DFT results

crystal & case & theory & remark & BDE(0 K) [eV] \\
\hline
gas-phase dissociation TiCp2 → TiCp + Cp & - & B2GP-PLYP-D3(BJ)//ωB97X-D3(BJ) & not checked against measurements; a ground state's spin is unsure & 4.90 \\
the gas-phase dissociation RuCp(SiH3)(CO)2 → RuCp(SiH3)(CO) + CO & - & ωB97M-V//ωB97X-D3(BJ) & not checked against measurements & 1.80 \\
the gas-phase dissociation InMe2(iPr) → InMe(iPr) + CH3 & - & ωB97M-V//ωB97X-D3(BJ) & not checked against measurements & 2.70 \\
gas-phase dissociation Cu(hfac) → Cu + hfac & hfac: hexafluoroacetylacetonato & r²SCAN-D4//ωB97X-D3(BJ) & not checked against measurements & 3.81 \\
the gas-phase dissociation PH(CF3) → P(CF3) + H & - & r²SCAN-D4//ωB97X-D3(BJ) & not checked against measurements & 3.25 \\
splitting of a free AsOBr₃ molecule into neutral AsOBr₂ and Br fragments & - & B2GP-PLYP-D3(BJ)//ωB97X-D3(BJ) & not checked against measurements & 2.33 \\
splitting of a free RhHF₂ molecule into neutral RhF₂ and H fragments & - & r²SCAN-D4//ωB97X-D3(BJ) & not checked against measurements & 2.40 \\
splitting of a free TaClBr₄ molecule into neutral TaClBr₃ and Br fragments & - & PBE0-D3(BJ)//ωB97X-D3(BJ) & not checked against measurements & 2.91 \\
the gas-phase dissociation BiOF → BiF + O & - & CCSD(T)//ωB97X-D3(BJ) & not checked against measurements & 3.70 \\
splitting of a free CHClBrI molecule into neutral CHClBr and I fragments & - & CCSD(T)//ωB97X-D3(BJ) & not checked against measurements & 1.88 \\
the gas-phase dissociation Mo(NCMe)2 → Mo(NCMe) + MeCN & NCMe: acetonitrile & CCSD(T)//ωB97X-D3(BJ) & not checked against measurements & 0.45 \\
the gas-phase dissociation RuO(OH) → RuO + OH & - & B2GP-PLYP-D3(BJ)//ωB97X-D3(BJ) & not checked against measurements; a ground state's spin is unsure & 3.84 \\
splitting of a free InCl₃(PH₃) molecule into neutral InCl₂(PH₃) and Cl fragments & - & ωB97M-V//ωB97X-D3(BJ) & not checked against measurements & 3.93 \\
dissociation of gaseous GeH(NH₂)₃ into GeH(NH₂)₂ and NH₂ & - & PBE0-D3(BJ)//ωB97X-D3(BJ) & not checked against measurements & 3.56 \\
gas-phase dissociation Nb(NtBu)(NEt2)2 → Nb(NtBu)(NEt2) + NEt2 & - & PBE0-D3(BJ)//ωB97X-D3(BJ) & not checked against measurements; a ground state's spin is unsure & 3.77 \\
gas-phase dissociation InEtCl → InEt + Cl & - & B2GP-PLYP-D3(BJ)//ωB97X-D3(BJ) & not checked against measurements & 2.84 \\
the gas-phase dissociation ZrCl(OH) → ZrCl + OH & - & ωB97M-V//ωB97X-D3(BJ) & not checked against measurements; a ground state's spin is unsure & 5.67 \\
gas-phase dissociation PhCF3 → Ph + CF3 & parent molecule: trifluoromethylbenzene & PBE0-D3(BJ)//ωB97X-D3(BJ) & not checked against measurements & 4.53 \\
dissociation of gaseous Ni(CO)₂(PH₃) into Ni(CO)(PH₃) and CO & - & r²SCAN-D4//ωB97X-D3(BJ) & not checked against measurements & 1.90 \\
gas-phase dissociation AsH2(OSiMe3) → AsH2 + OSiMe3 & - & ωB97M-V//ωB97X-D3(BJ) & not checked against measurements & 3.40 \\
the gas-phase dissociation FeCpH(CO) → FeH(CO) + Cp & - & ωB97M-V//ωB97X-D3(BJ) & not checked against measurements & 3.13 \\
gas-phase dissociation V(NMe2)4 → V(NMe2)3 + NMe2 & - & PBE0-D3(BJ)//ωB97X-D3(BJ) & not checked against measurements & 2.89 \\
the gas-phase dissociation Ti(MeCp)F3 → Ti(MeCp)F2 + F & - & PBE0-D3(BJ)//ωB97X-D3(BJ) & not checked against measurements & 5.22 \\
the gas-phase dissociation RuCl → Ru + Cl & - & CCSD(T)//ωB97X-D3(BJ) & not checked against measurements; includes a large, rough spin-orbit shift; an atom's spin-orbit lowering may be too small & 3.64 \\